Relaxed structures from a DFT study of a Si dangling bond (backed by two Si and one O) near the interface of HfO2/SiO2 on Si(001) (model 2)

They can include metastable forms and reference structures, such as a clean host or a free molecule. Learned potentials proposed many of the starting structures, and made any amorphous part.

A reaction's end (H5Hf33O131Si122, net moment 1 μB), relaxed in r2SCAN:
291
Lattice="10.8885 0 0 0 10.8885 0 -0.2638 -0.329 39.0348" pbc="T T T"
O 7.886 8.013 0.186
O 2.666 8.101 0.23
O 2.592 2.598 0.347
Si 7.291 1.651 0.609
Si 1.591 6.912 0.57
Si 8.961 9.199 0.551
Si 1.506 1.441 0.729
Si 8.897 3.469 0.699
Si 6.779 6.903 0.671
Si 3.768 9.22 0.721
Si 3.68 3.731 0.783
Si 10.71 8.04 1.719
Si 5.393 2.542 1.839
Si 10.692 2.556 1.933
Si 7.956 5.261 1.904
Si 2.55 5.338 2.048
Si 2.597 10.749 2.037
Si 8.017 10.785 2.022
Si 5.291 8.059 2.057
Si 9.386 6.667 3.191
Si 4.012 1.236 3.305
Si 6.611 3.945 3.312
Si 1.122 3.973 3.313
Si 1.137 9.364 3.253
Si 9.434 1.183 3.372
Si 3.941 6.663 3.385
Si 6.614 9.466 3.376
Si 2.567 2.611 4.614
Si 8.025 8.035 4.61
Si 8.01 2.582 4.652
Si 5.276 5.285 4.715
Si 10.68 5.337 4.664
Si 2.52 8.036 4.652
Si 10.751 10.709 4.711
Si 5.265 10.781 4.751
Si 1.227 1.233 6.005
Si 3.881 3.953 6.049
Si 9.337 3.961 6.028
Si 1.175 6.676 6.022
Si 6.654 6.684 6.006
Si 3.872 9.396 6.042
Si 9.35 9.375 6.042
Si 6.651 1.254 6.056
Si 5.264 2.603 7.391
Si 10.725 2.589 7.363
Si 2.529 5.333 7.404
Si 7.98 5.322 7.385
Si 5.263 8.03 7.376
Si 10.712 8.02 7.39
Si 2.54 10.771 7.401
Si 7.988 10.753 7.401
Si 3.914 1.233 8.743
Si 9.348 1.243 8.748
Si 1.172 3.957 8.749
Si 6.604 3.983 8.748
Si 9.336 6.677 8.744
Si 1.167 9.4 8.74
Si 3.896 6.698 8.776
Si 6.614 9.389 8.757
Si 2.564 2.605 10.086
Si 7.968 2.623 10.097
Si 5.257 5.328 10.132
Si 10.67 5.31 10.097
Si 7.981 8.025 10.119
Si 2.54 8.094 10.137
Si 10.67 10.719 10.093
Si 5.253 10.76 10.109
Si 1.176 1.206 11.36
Si 6.612 1.241 11.444
Si 1.123 6.705 11.419
Si 3.925 3.94 11.488
Si 9.288 4.002 11.49
Si 6.626 6.681 11.503
Si 9.306 9.387 11.511
Si 3.904 9.464 11.537
Si 10.686 2.531 12.668
Si 2.504 5.347 12.725
Si 7.922 -0.107 12.838
Si 2.499 -0.016 12.855
Si 5.3 2.563 12.87
Si 7.933 5.333 12.948
Si 10.665 8.003 12.865
Si 5.304 8.078 12.858
Si 1.123 3.917 13.926
Si 9.358 1.245 14.109
Si 3.871 6.681 14.082
Si 1.171 9.416 14.134
Si 3.815 1.388 14.286
Si 6.607 3.896 14.331
Si 9.282 6.72 14.349
Si 6.572 9.496 14.307
Si 10.486 4.936 15.341
Si 4.852 5.049 15.401
Si 2.735 8.235 15.397
Si 10.555 10.617 15.429
Si 8.297 2.713 15.595
Si 4.844 10.577 15.593
Si 8.222 8.475 15.671
Si 3.508 3.167 15.901
O 3.817 9.344 15.927
O 9.386 3.886 15.953
O 9.432 9.538 15.966
H 2.19 3.276 16.566
O 0.542 5.327 16.591
O 0.455 0.396 16.705
H 5.261 5.579 16.734
O 2.092 7.509 16.702
O 8.059 1.887 16.997
O 5.212 0.285 17.078
O 4.595 2.81 17.122
H 0.039 1.113 17.192
O 7.591 8.235 17.18
Si 1.222 6.429 17.504
Si 4.947 1.567 18.055
O 0.01 7.224 18.214
Si 7.817 1.321 18.507
O 2.175 5.578 18.513
O 7.859 10.579 18.492
Si 7.654 8.985 18.621
O 6.306 1.764 18.918
O 3.703 1.443 19.131
O 3.948 7.364 19.072
O 4.164 9.894 19.393
O 8.914 1.932 19.52
O 8.891 8.384 19.495
O 6.356 8.521 19.497
Si 10.4 7.782 19.629
Si 3.122 6.115 19.697
Si 4.786 8.491 19.869
Si 3.687 0.278 20.235
O 4.234 5.101 20.247
O 0.623 8.695 20.295
O 10.622 3.743 20.594
O 10.062 6.491 20.607
Si 9.796 2.348 20.842
O 6.844 5.744 20.779
O 2.084 6.494 20.916
O 2.291 -0.165 20.973
O -0.046 1.094 21.08
Si 5.471 5.062 21.292
O 4.3 8.315 21.427
O 4.652 0.621 21.471
O 5.625 3.512 21.685
Hf 8.334 6.647 21.702
Hf 2.018 8.441 21.73
O 7.067 10.423 21.737
Hf 0.343 5.193 21.866
Si 1.119 0.48 21.993
O 8.848 2.421 22.167
O 9.184 8.592 22.264
Si 5.758 0.169 22.515
O 6.89 7.903 22.638
Si 7.772 9.301 22.687
O 0.768 9.94 22.728
O 9.257 5.381 22.832
O 5.131 5.713 22.801
O 1.764 1.504 23.013
O 0.64 7.295 22.993
O 0.074 3.653 23.095
O 2.12 4.973 23.164
O 6.136 1.443 23.46
O 2.984 8.137 23.537
Hf 5.469 3.48 23.622
Hf 4.987 7.674 23.629
O 5.443 9.93 23.673
Hf 9.176 3.289 23.925
Hf 10.442 8.807 24.062
O 8.171 9.989 24.1
Hf 1.69 3.146 24.165
O 3.752 2.761 24.342
O 7.256 3.946 24.279
Hf 2.026 6.519 24.501
O 9.01 7.673 24.991
Hf 6.74 0.338 25.233
O -0.064 2.368 25.236
O 3.884 6.498 25.197
O 8.327 1.814 25.262
O 6.206 7.467 25.289
O 0.705 5.18 25.372
O 0.12 10.209 25.445
O 0.715 7.782 25.635
O 5.283 4.323 25.882
O 9.152 4.438 25.92
O 5.892 1.905 26.146
Hf 10.025 6.293 26.139
O 2.113 3.306 26.178
Hf 9.858 0.793 26.301
Hf 3.99 2.688 26.439
Hf 7.235 3.556 26.407
Hf 7.559 8.513 26.448
O 5.756 9.989 26.447
O 8.264 10.442 26.563
Hf 5.225 6.243 26.775
Hf 0.272 3.666 27.039
O 3.149 8.726 27.249
Hf 1.256 9.393 27.189
O 3.392 0.908 27.262
O 6.913 5.195 27.541
O 9.01 7.507 27.492
O 9.765 2.29 27.695
O 6.317 7.731 27.848
O 0.108 0.021 27.906
O -0.135 5.5 27.885
Hf 4.545 10.07 28.138
O 7.266 2.751 28.313
O 3.917 3.431 28.344
O 3.877 6.142 28.265
O 1.153 2.676 28.543
O 0.785 7.969 28.492
O 6.509 10.073 29.083
Hf 2.923 1.814 29.184
O 2.356 10.018 29.2
Hf 9.963 7.074 29.309
Hf 2.765 7.659 29.281
O 4.645 0.782 29.45
Hf 10.54 1.341 29.461
Hf 7.203 4.446 29.531
Hf 6.634 1.23 29.587
O 8.644 0.729 29.66
O 4.494 8.566 29.661
O 8.913 5.389 29.759
Hf 6.442 8.076 29.889
Hf 4.161 4.722 30.02
O 5.968 5.985 30.002
O 8.578 8.372 30.09
O 5.683 3.153 30.276
O 1.525 1.205 30.505
O 2.74 5.983 30.535
O 2.932 3.216 30.822
O 10.529 10.422 30.806
O -0.134 6.394 31.018
O 10.52 2.803 31.05
O 1.86 8.179 31.096
Hf 1.657 10.147 31.195
Hf 8.55 10.267 31.25
O 7.879 3.752 31.379
O 7.026 1.063 31.527
Hf 9.724 4.672 31.587
O 6.797 9.153 31.675
Hf 1.41 2.683 32.034
O 4.97 4.713 32.147
O 3.402 10.354 32.072
Hf 6.163 2.834 32.328
Hf 1.571 6.493 32.27
O 0.826 4.543 32.503
O 5.376 7.404 32.606
O 1.147 0.703 32.919
O 4.69 1.599 32.891
Si 6.194 8.712 33.127
Si 4.76 5.982 33.169
O 8.873 10.319 33.221
Si 4.207 0.121 33.295
O 9.009 5.361 33.28
O 3.194 6.205 33.388
O 0.575 7.586 33.584
O 5.335 9.929 33.756
O 6.579 3.303 34.192
O 7.415 8.4 34.157
Si 1.681 0.894 34.437
O 1.606 2.592 34.388
O 5.639 5.752 34.495
O 3.169 0.318 34.571
Si 8.55 9.517 34.592
Si 9.249 5.129 34.849
O 10.198 3.796 34.988
Si 0.034 7.635 35.089
Si 6.411 4.524 35.213
O 9.912 8.896 35.233
Si 0.808 3.553 35.519
O 10.04 6.35 35.521
O 0.752 0.382 35.644
O 1.632 4.895 35.749
O 7.891 4.956 35.7
O 7.884 10.388 35.806
O 1.331 7.545 36.094
O 5.486 4.244 36.509
Si 1.921 6.166 36.732
O 0.729 2.655 36.861
O 3.538 6.183 36.916
Si 0.209 1.121 36.992
O 9.495 1.09 37.072
Si 8.316 -0.008 37.279
Si 4.662 5.179 37.536
O 7.082 0.7 38.087
O 1.124 5.883 38.134
O 8.946 9.665 38.173
O 0.809 0.448 38.326
H 9.005 3.532 38.348
O 5.724 6.059 38.38
O 3.886 4.116 38.451
H 4.131 9.499 38.553

A reaction's end (H5Hf33O131Si122, net moment 1 μB), relaxed in HSE06:
291
Lattice="10.8885 0 0 0 10.8885 0 -0.2638 -0.329 39.0348" pbc="T T T"
O 7.952 7.974 0.207
O 2.73 8.065 0.278
O 2.669 2.571 0.367
Si 1.643 6.891 0.612
Si 9.017 9.167 0.567
Si 1.578 1.42 0.739
Si 7.355 1.622 0.653
Si 8.967 3.43 0.741
Si 6.836 6.874 0.681
Si 3.838 9.183 0.748
Si 3.747 3.707 0.809
Si 10.769 8.017 1.746
Si 5.462 2.515 1.863
Si 8.021 5.233 1.917
Si 10.77 2.522 1.963
Si 2.667 10.722 2.044
Si 8.088 10.749 2.048
Si 2.615 5.306 2.075
Si 5.364 8.025 2.083
Si 9.457 6.63 3.205
Si 4.09 1.197 3.314
Si 1.203 3.933 3.345
Si 6.691 3.91 3.327
Si 1.214 9.332 3.265
Si 9.517 1.138 3.39
Si 4.02 6.622 3.406
Si 6.693 9.425 3.402
Si 2.66 2.567 4.632
Si 8.108 7.994 4.628
Si 8.095 2.544 4.657
Si 5.359 5.242 4.729
Si 10.757 5.304 4.678
Si 2.599 8.001 4.659
Si 10.836 10.667 4.726
Si 5.343 10.746 4.763
Si 1.321 1.183 6.012
Si 9.423 3.917 6.035
Si 1.261 6.639 6.03
Si 6.743 6.635 6.015
Si 3.956 9.352 6.048
Si 6.739 1.215 6.059
Si 3.983 3.902 6.065
Si 9.443 9.329 6.054
Si 10.824 2.544 7.352
Si 5.376 2.562 7.414
Si 2.621 5.285 7.395
Si 8.073 5.279 7.395
Si 5.35 7.98 7.368
Si 10.806 7.979 7.409
Si 2.628 10.719 7.413
Si 8.08 10.714 7.395
Si 4.012 1.183 8.738
Si 9.456 1.198 8.73
Si 1.27 3.908 8.737
Si 6.712 9.333 8.732
Si 6.728 3.936 8.779
Si 3.99 6.639 8.762
Si 9.437 6.623 8.754
Si 1.266 9.35 8.769
Si 2.661 2.56 10.07
Si 8.136 2.586 10.111
Si 10.78 5.25 10.096
Si 5.351 5.286 10.13
Si 2.637 8.005 10.139
Si 8.076 7.983 10.105
Si 5.354 10.693 10.075
Si 10.756 10.688 10.098
Si 1.266 1.184 11.352
Si 6.751 1.171 11.363
Si 1.226 6.615 11.441
Si 4.012 3.895 11.473
Si 6.73 6.638 11.489
Si 9.399 9.338 11.502
Si 4.02 9.373 11.496
Si 9.473 3.94 11.55
Si 5.442 2.492 12.746
Si 2.587 10.771 12.747
Si 0.021 2.517 12.793
Si 2.6 5.267 12.773
Si 10.747 7.941 12.844
Si 8.022 10.745 12.812
Si 8.05 5.294 12.914
Si 5.421 8.033 12.86
Si 3.97 1.246 14.075
Si 9.479 1.183 14.084
Si 3.997 6.624 14.078
Si 1.265 9.36 14.078
Si 1.371 3.845 14.215
Si 6.725 3.81 14.222
Si 9.35 6.693 14.344
Si 6.667 9.485 14.304
Si 4.953 4.89 15.292
Si 3.388 3.109 15.405
Si 10.54 4.927 15.363
Si 2.808 8.171 15.357
Si 10.663 10.561 15.396
Si 8.38 2.659 15.52
Si 4.875 10.537 15.527
Si 8.296 8.476 15.672
O 9.42 3.861 15.885
O 3.887 9.281 15.886
O 9.549 9.483 15.978
O 2.085 7.457 16.629
H 5.256 5.241 16.709
O 0.446 5.327 16.708
O 8.066 1.893 16.928
O 5.059 0.397 16.976
O 3.796 2.705 16.976
O 7.581 8.334 17.162
Si 1.188 6.469 17.509
Si 4.653 1.682 17.888
O 0.943 -0.146 18.091
O 0.015 7.337 18.201
H 0.64 0.726 18.349
Si 7.616 1.459 18.421
O 2.131 5.634 18.537
O 7.588 10.71 18.504
O 6.095 2.063 18.576
Si 7.58 9.1 18.594
H 0.809 10.193 18.875
O 3.898 7.432 19.07
O 3.614 1.508 19.15
O 8.878 8.578 19.428
O 4.148 9.964 19.395
O 8.66 2.027 19.535
O 6.319 8.545 19.484
Si 10.34 7.889 19.59
Si 3.069 6.194 19.706
Si 4.748 8.55 19.864
Si 3.633 0.336 20.226
O 4.165 5.175 20.27
O 0.565 8.804 20.261
O 10.469 3.802 20.572
O 9.973 6.603 20.565
Si 9.647 2.4 20.802
O 6.774 5.806 20.773
O 2.014 6.592 20.903
O 2.225 -0.107 20.957
O -0.141 1.16 20.977
Si 5.412 5.12 21.294
O 4.243 8.377 21.416
O 4.577 0.676 21.479
O 5.57 3.573 21.682
Hf 8.257 6.722 21.682
Hf 1.955 8.518 21.724
O 6.986 10.48 21.743
Hf 0.241 5.247 21.824
Si 1.016 0.557 21.928
O 8.786 2.436 22.18
O 9.097 8.661 22.254
Si 5.68 0.22 22.521
O 6.818 7.958 22.637
Si 7.688 9.36 22.69
O 0.671 10.028 22.689
O 9.194 5.457 22.788
O 5.079 5.761 22.806
O 1.65 1.598 22.936
O 0.574 7.379 22.974
O -0.009 3.731 23.076
O 2.026 5.039 23.128
O 6.058 1.49 23.465
O 2.919 8.198 23.517
Hf 5.406 3.538 23.618
Hf 4.923 7.731 23.629
O 5.375 9.978 23.672
Hf 9.115 3.33 23.923
Hf 10.376 8.87 24.042
Hf 1.614 3.211 24.133
O 8.092 10.036 24.102
O 3.677 2.826 24.319
O 7.201 3.987 24.271
Hf 1.959 6.577 24.471
O 8.959 7.728 24.979
Hf 6.684 0.398 25.233
O -0.129 2.423 25.212
O 3.817 6.566 25.18
O 8.27 1.864 25.267
O 6.146 7.523 25.284
O 0.656 5.235 25.362
O 0.063 10.257 25.432
O 0.656 7.834 25.611
O 5.221 4.382 25.857
O 9.097 4.491 25.905
O 5.829 1.972 26.13
O 2.046 3.344 26.149
Hf 9.976 6.346 26.128
Hf 9.81 0.841 26.296
Hf 3.926 2.754 26.42
Hf 7.175 3.609 26.395
Hf 7.514 8.566 26.433
O 5.713 10.049 26.448
O 8.216 10.495 26.551
Hf 5.171 6.301 26.764
Hf 0.224 3.712 27.029
O 3.096 8.801 27.23
Hf 1.2 9.43 27.175
O 3.348 0.985 27.267
O 6.843 5.235 27.531
O 8.974 7.562 27.479
O 9.737 2.33 27.687
O 6.286 7.777 27.832
O 0.071 0.067 27.889
O 10.695 5.543 27.867
Hf 4.491 10.133 28.136
O 7.234 2.802 28.301
O 3.875 3.51 28.325
O 3.833 6.213 28.257
O 1.114 2.727 28.537
O 0.747 8.001 28.474
O 6.464 10.127 29.077
Hf 2.9 1.903 29.179
O 2.317 10.035 29.205
Hf 9.923 7.117 29.302
Hf 2.721 7.729 29.281
O 4.611 0.845 29.435
Hf 10.516 1.382 29.456
Hf 7.168 4.495 29.522
Hf 6.609 1.277 29.576
O 4.465 8.619 29.637
O 8.617 0.771 29.656
O 8.872 5.444 29.761
Hf 6.413 8.14 29.867
Hf 4.134 4.794 30.016
O 5.937 6.038 29.989
O 8.55 8.43 30.076
O 5.653 3.206 30.262
O 1.512 1.254 30.495
O 2.72 6.053 30.531
O 2.9 3.284 30.813
O 10.504 10.491 30.812
O 10.498 2.844 31.046
O -0.164 6.431 31.008
O 1.808 8.231 31.099
Hf 1.633 10.2 31.199
Hf 8.524 10.319 31.26
O 7.849 3.796 31.363
O 7.005 1.108 31.513
Hf 9.698 4.71 31.58
O 6.783 9.181 31.676
Hf 1.385 2.729 32.029
O 4.956 4.762 32.138
O 3.376 10.388 32.079
Hf 6.139 2.881 32.318
Hf 1.547 6.531 32.264
O 0.799 4.583 32.487
O 5.357 7.445 32.634
O 1.144 0.756 32.921
O 4.674 1.635 32.867
Si 6.181 8.751 33.134
Si 4.741 6.019 33.174
O 8.854 10.345 33.231
Si 4.194 0.162 33.287
O 9.008 5.363 33.292
O 3.174 6.231 33.372
O 0.576 7.593 33.611
O 5.324 9.975 33.747
O 6.556 3.329 34.182
O 7.397 8.441 34.164
Si 1.681 0.939 34.439
O 1.592 2.631 34.396
O 5.613 5.767 34.497
O 3.17 0.371 34.567
Si 8.547 9.538 34.602
Si 9.241 5.142 34.862
O 10.193 3.818 35.02
Si 0.03 7.642 35.111
Si 6.394 4.544 35.209
O 9.91 8.905 35.226
Si 0.802 3.571 35.546
O 10.023 6.366 35.533
O 0.768 0.405 35.644
O 7.875 4.971 35.693
O 1.627 4.908 35.782
O 7.903 10.394 35.834
O 1.321 7.543 36.124
O 5.482 4.26 36.508
Si 1.926 6.173 36.767
O 0.734 2.662 36.876
Si 0.24 1.122 37.01
O 3.542 6.178 36.952
O 9.531 1.065 37.107
Si 8.351 -0.029 37.312
Si 4.683 5.184 37.56
O 7.128 0.675 38.133
O 1.144 5.887 38.172
O 8.984 9.635 38.188
O 0.868 0.452 38.329
H 9.073 3.484 38.389
O 5.758 6.056 38.393
O 3.944 4.111 38.487
H 4.199 9.444 38.571

A reaction's end (H5Hf33O131Si122, net moment 1 μB), relaxed in HSE06:
291
Lattice="10.8885 0 0 0 10.8885 0 -0.2638 -0.329 39.0348" pbc="T T T"
O 7.897 8.004 0.217
O 2.665 8.105 0.274
O 2.606 2.6 0.379
Si 7.303 1.646 0.642
Si 1.592 6.918 0.604
Si 8.966 9.192 0.576
Si 1.52 1.443 0.748
Si 8.902 3.462 0.736
Si 6.784 6.901 0.691
Si 3.773 9.219 0.749
Si 3.695 3.73 0.81
Si 10.713 8.038 1.749
Si 5.404 2.536 1.864
Si 7.96 5.259 1.927
Si 10.703 2.551 1.956
Si 8.026 10.778 2.046
Si 2.558 5.336 2.069
Si 5.298 8.056 2.078
Si 2.604 10.75 2.058
Si 9.392 6.661 3.21
Si 4.022 1.232 3.323
Si 6.62 3.94 3.331
Si 1.131 3.969 3.331
Si 1.143 9.363 3.272
Si 9.445 1.175 3.389
Si 3.951 6.659 3.404
Si 6.622 9.46 3.396
Si 2.577 2.606 4.626
Si 8.032 8.029 4.624
Si 8.021 2.575 4.662
Si 5.283 5.278 4.73
Si 10.688 5.331 4.677
Si 2.528 8.032 4.664
Si 10.76 10.703 4.729
Si 5.273 10.775 4.765
Si 1.238 1.228 6.013
Si 9.346 3.953 6.037
Si 1.183 6.67 6.029
Si 6.662 6.677 6.015
Si 6.66 1.247 6.063
Si 3.889 3.946 6.059
Si 3.88 9.389 6.051
Si 9.357 9.368 6.052
Si 5.273 2.595 7.394
Si 10.735 2.581 7.366
Si 2.537 5.327 7.407
Si 7.989 5.314 7.389
Si 5.271 8.021 7.379
Si 10.719 8.012 7.395
Si 7.996 10.746 7.405
Si 2.548 10.764 7.406
Si 3.925 1.224 8.743
Si 9.357 1.235 8.745
Si 1.181 3.949 8.748
Si 6.612 3.974 8.747
Si 9.345 6.667 8.745
Si 1.176 9.391 8.74
Si 3.904 6.69 8.775
Si 6.622 9.379 8.755
Si 2.573 2.597 10.081
Si 7.978 2.614 10.089
Si 5.263 5.318 10.126
Si 10.68 5.299 10.092
Si 7.988 8.016 10.114
Si 2.549 8.085 10.132
Si 5.263 10.748 10.102
Si 10.676 10.71 10.087
Si 1.185 1.196 11.347
Si 6.625 1.228 11.429
Si 1.132 6.694 11.408
Si 3.936 3.928 11.481
Si 9.297 3.992 11.481
Si 6.633 6.669 11.492
Si 9.313 9.378 11.502
Si 3.914 9.453 11.528
Si 10.691 2.516 12.651
Si 2.517 5.34 12.71
Si 2.506 -0.027 12.835
Si 5.314 2.548 12.85
Si 10.671 7.991 12.847
Si 5.312 8.065 12.845
Si 7.93 10.772 12.827
Si 7.939 5.322 12.932
Si 1.117 3.919 13.901
Si 9.37 1.233 14.095
Si 3.883 6.667 14.068
Si 1.181 9.4 14.109
Si 3.829 1.37 14.255
Si 6.622 3.876 14.309
Si 9.282 6.715 14.326
Si 6.579 9.483 14.29
Si 10.481 4.937 15.318
Si 4.865 5.023 15.37
Si 2.741 8.221 15.377
Si 10.568 10.598 15.404
Si 8.312 2.702 15.58
Si 4.849 10.561 15.562
Si 8.229 8.466 15.651
Si 3.519 3.146 15.857
O 9.385 3.888 15.928
O 3.822 9.332 15.894
O 9.442 9.523 15.933
H 2.187 3.268 16.492
O 0.539 5.328 16.562
O 0.469 0.372 16.679
H 5.271 5.545 16.705
O 2.086 7.503 16.679
O 5.22 0.273 17.043
O 8.091 1.876 16.983
O 4.581 2.79 17.094
H 0.05 1.073 17.179
O 7.607 8.231 17.164
Si 1.224 6.419 17.482
Si 4.952 1.55 18.02
O 0.016 7.208 18.204
Si 7.829 1.31 18.488
O 2.179 5.559 18.478
O 7.874 10.567 18.483
Si 7.657 8.976 18.605
O 6.314 1.755 18.872
O 3.974 7.312 19.023
O 3.716 1.415 19.098
O 4.12 9.854 19.342
O 8.914 1.912 19.516
O 8.879 8.355 19.491
O 6.344 8.53 19.468
Si 10.397 7.764 19.613
Si 3.13 6.084 19.663
Si 4.77 8.465 19.819
Si 3.688 0.246 20.195
O 4.232 5.068 20.23
O 0.611 8.681 20.282
O 10.621 3.715 20.587
O 10.06 6.48 20.597
Si 9.796 2.323 20.838
O 6.837 5.714 20.77
O 2.295 -0.176 20.949
O 2.086 6.472 20.873
O -0.042 1.073 21.074
Si 5.467 5.028 21.276
O 4.675 0.573 21.413
O 4.263 8.285 21.366
O 5.624 3.482 21.677
Hf 8.324 6.634 21.674
Hf 2.031 8.411 21.689
O 7.069 10.408 21.812
Hf 0.334 5.168 21.851
Si 1.13 0.458 21.976
O 8.855 2.391 22.163
O 9.149 8.601 22.327
Si 5.709 0.116 22.526
O 6.859 7.85 22.609
Si 7.712 9.249 22.749
O 0.79 9.914 22.709
O 9.244 5.361 22.792
O 5.119 5.666 22.788
O 1.764 1.48 23.003
O 0.643 7.257 22.969
O 0.063 3.64 23.091
O 2.105 4.942 23.15
O 6.047 1.387 23.493
O 2.967 8.082 23.493
Hf 5.45 3.489 23.613
Hf 4.971 7.66 23.622
O 5.326 9.844 23.61
Hf 9.166 3.275 23.917
Hf 10.492 8.757 24.038
Hf 1.673 3.118 24.158
O 7.973 9.858 24.225
O 7.243 3.913 24.271
O 3.74 2.785 24.353
Hf 2.033 6.485 24.483
O 9.041 7.641 24.956
O -0.078 2.357 25.229
O 3.88 6.512 25.199
Hf 6.709 0.376 25.275
O 8.319 1.803 25.255
O 6.202 7.467 25.268
O 0.704 5.168 25.372
O 0.076 10.176 25.439
O 0.736 7.761 25.61
O 5.286 4.356 25.877
O 9.145 4.436 25.902
Hf 10.035 6.285 26.135
O 5.882 1.95 26.182
O 2.093 3.291 26.17
Hf 9.849 0.787 26.308
Hf 3.984 2.744 26.448
Hf 7.23 3.581 26.409
Hf 7.598 8.537 26.365
O 5.72 10.023 26.444
O 8.244 10.476 26.598
Hf 5.24 6.281 26.779
Hf 0.263 3.658 27.036
O 3.131 8.789 27.233
Hf 1.232 9.382 27.184
O 3.4 0.976 27.295
O 6.911 5.213 27.539
O 9.048 7.551 27.454
O 9.77 2.283 27.692
O 6.373 7.765 27.804
O 0.114 0.028 27.898
O -0.162 5.488 27.88
Hf 4.519 10.127 28.14
O 7.275 2.785 28.322
O 3.91 3.508 28.347
O 3.887 6.204 28.268
O 0.793 7.95 28.481
O 1.146 2.692 28.552
O 6.495 10.125 29.079
Hf 2.943 1.9 29.205
O 2.345 9.991 29.221
Hf 9.957 7.089 29.298
Hf 2.766 7.713 29.296
O 4.637 0.825 29.468
Hf 10.553 1.351 29.467
Hf 7.201 4.476 29.536
Hf 6.637 1.261 29.594
O 4.515 8.601 29.627
O 8.649 0.758 29.683
O 8.903 5.425 29.773
Hf 6.469 8.133 29.831
Hf 4.172 4.792 30.032
O 5.978 6.03 29.988
O 8.596 8.415 30.066
O 5.68 3.194 30.279
O 1.551 1.232 30.508
O 2.75 6.039 30.545
O 2.927 3.278 30.829
O 10.535 10.469 30.826
O 10.53 2.824 31.05
O -0.132 6.411 31.01
O 1.847 8.211 31.118
Hf 1.663 10.177 31.211
Hf 8.553 10.298 31.27
O 7.879 3.774 31.376
O 7.022 1.091 31.532
Hf 9.726 4.692 31.589
O 6.818 9.143 31.672
Hf 1.412 2.713 32.039
O 4.987 4.762 32.148
O 3.4 10.374 32.096
Hf 6.162 2.868 32.332
Hf 1.567 6.515 32.275
O 0.817 4.565 32.502
O 5.347 7.446 32.663
O 1.166 0.744 32.935
O 4.681 1.636 32.876
Si 6.197 8.743 33.131
Si 4.754 6.01 33.191
O 8.867 10.34 33.242
Si 4.216 0.159 33.297
O 9.017 5.356 33.292
O 3.184 6.199 33.392
O 0.578 7.585 33.609
O 5.363 9.984 33.742
O 6.56 3.316 34.203
O 7.41 8.429 34.168
O 1.607 2.621 34.411
Si 1.699 0.928 34.453
O 5.625 5.758 34.514
O 3.19 0.362 34.582
Si 8.549 9.532 34.609
Si 9.245 5.135 34.862
O 10.198 3.809 35.016
Si 0.028 7.638 35.106
Si 6.4 4.534 35.226
O 9.912 8.903 35.236
Si 0.804 3.564 35.548
O 10.025 6.361 35.533
O 0.779 0.399 35.657
O 7.884 4.959 35.702
O 1.622 4.904 35.79
O 7.892 10.391 35.834
O 1.319 7.546 36.12
O 5.483 4.259 36.527
Si 1.912 6.175 36.767
O 0.724 2.66 36.881
Si 0.225 1.122 37.009
O 3.527 6.183 36.956
O 9.514 1.073 37.094
Si 8.327 -0.012 37.308
Si 4.664 5.184 37.562
O 7.102 0.702 38.12
O 1.116 5.9 38.168
O 8.949 9.658 38.201
O 0.83 0.457 38.342
H 9.006 3.519 38.384
O 5.725 6.063 38.404
O 3.91 4.114 38.484
H 4.131 9.492 38.577
